DFT results

PbZnO3 (No. 155), R32 ordering, 57% unlike pairs
functional: r2SCAN+rVV10
energy relative to the R3c ordering: 13.24 meV atom⁻¹